Within r2SCAN+rVV10, In3TeSe3 (R-3) is found to have a mean on site force constant (In) of 98 N/m, a mean on site force constant (Te) of 68 N/m and a mean on site force constant (Se) of 101 N/m. Within r2SCAN + spin-orbit coupling, electrons in Cu3AsS4 (I-42m) (remark: The undoped crystal's own electrons and holes change the coefficient by 10 μV/K or more up to 10¹⁹ per cm³ at 300 K, up to 10²⁰ at 600 K and up to 10²⁰ at 900 K, and the second set's often at heavier doping and lower temperature too. Those values, of which some even have their sign reversed, hang on the overlap, and on giving electrons and holes the same relaxation time. r2SCAN can close a real gap. HSE06 gives these bands a gap of 0.72 eV) is found to have a highest power factor over relaxation time (300 K) of 4.6 ×10¹⁰ W/(m K² s), a highest power factor over relaxation time (600 K) of 12 ×10¹⁰ W/(m K² s) and a highest power factor over relaxation time (900 K) of 20 ×10¹⁰ W/(m K² s). Within HSE06 + spin-orbit coupling, conduction electrons in AgGaSiO4 (I-4) is found to have a highest power factor over relaxation time (300 K) of 2.7 ×10¹⁰ W/(m K² s), a highest power factor over relaxation time (600 K) of 7.4 ×10¹⁰ W/(m K² s) and a highest power factor over relaxation time (900 K) of 13 ×10¹⁰ W/(m K² s). Within HSE06, LiCe2HO3 (Immm) is found to have an electronic permittivity of 5.33, a refractive index of 2.31, a birefringence of 0.247, a reflectance below the gap of 0.156 and an electronic polarisability of 11.8 Å³ per formula unit. Ga4As3N (P-43m) was studied in HSE06 + spin-orbit coupling, where its undoped carriers of each sign (300 K) equals 1e+19 per cm³, its undoped carriers of each sign (600 K) equals 2.1e+19 per cm³ and its undoped carriers of each sign (900 K) equals 3.9e+19 per cm³. Within r2SCAN, Pb2As2O5 (P21/c) (at 300 K) is found to have a lattice thermal conductivity of 1.0 W/(m K), an isotopically pure lattice thermal conductivity of 1.0 W/(m K), a lattice thermal conductivity in 100 nm grains of 0.80 W/(m K), a lattice thermal diffusivity of 0.53 mm²/s, an isochoric heat capacity of 1.92 MJ/(m³ K) and a heat capacity weighted anharmonic linewidth percent of frequency of 4.1. Within r2SCAN+rVV10, HgCd3S4 (P-43m) is found to have an energy above hull of 15 meV/atom, a cohesive energy of 2.76 eV/atom, a density of 5.49 g/cm³ and a formation energy with spin-orbit coupling of -0.637 eV/atom. Within HSE06 + spin-orbit coupling, Ag2HgSiSeS3 (Cm) is found to have a undoped Seebeck coefficient with scattering by density of states (900 K) of -736 μV/K. Within r2SCAN + spin-orbit coupling, electrons in RuBi4I2 (I4/m) (remark: The undoped crystal's own electrons and holes change the coefficient by 10 μV/K or more up to 10¹⁸ per cm³ at 600 K and up to 10¹⁹ at 900 K, and the second set's often at heavier doping and lower temperature too. Those values hang on the gap, and on giving electrons and holes the same relaxation time. r2SCAN usually makes a gap too narrow. HSE06 gives these bands a gap of 0.83 eV) is found to have a Seebeck coefficient at 300 K (doping 1e+18 per cm³) of -506 μV/K, a Seebeck coefficient at 300 K (doping 1e+19 per cm³) of -314 μV/K, a Seebeck coefficient at 300 K (doping 1e+20 per cm³) of -159 μV/K and a Seebeck coefficient at 300 K (doping 1e+21 per cm³) of -38 μV/K. LaCu2InO4 (P-3m1) was studied in r2SCAN, where its electron Frohlich coupling equals 1.33, its electron polaron binding equals 64 meV, its electron polaron mass equals 0.65 m_e and its mean longitudinal polar phonon equals 47 meV. CaMg2MnSe4 (I4/mmm) was studied in r2SCAN (remark: without LO-TO splitting), where its top optical phonon equals 260 cm⁻¹. Within r2SCAN+rVV10, La3CuSiSe7 (P63) is found to have a rms displacement at 298 K (Se, c) of 0.095 Å and a rms displacement at 298 K (Se, perpendicular to c) of 0.092 Å.